Computed values

r²SCAN predicts that Ba$_{2}$InMg$_{4}$Zn$_{3}$ in P$\bar{4}$m2, tetragonal has a Ba 5d projected DOS at the Fermi level (states/eV per Ba atom) of 1.08, a Zn 3d projected DOS at the Fermi level (states/eV per Zn atom) of 0.004, an In 5s projected DOS at the Fermi level (states/eV per In atom) of 0.040 and an In 5p projected DOS at the Fermi level (states/eV per In atom) of 0.71.

r²SCAN predicts that AuMg$_{5}$Zn$_{4}$ in P4/mmm, tetragonal has an Au 5d projected DOS at the Fermi level (states/eV per Au atom) of 0.042 and a Zn 3d projected DOS at the Fermi level (states/eV per Zn atom) of 0.004.